{"compound": "In3NPSb", "space_group": "P3m1", "method": "PBEsol", "formation enthalpy [eV per atom]": 0.14}
{"compound": "RuCoSi2", "space_group": "P21", "system": "-3% biaxial strain in the (001) plane", "method": "vdW-DF-cx", "density of electronic states g(E) within roughly 0.2 eV on either side of the Fermi level [states/eV per atom]": 0.711}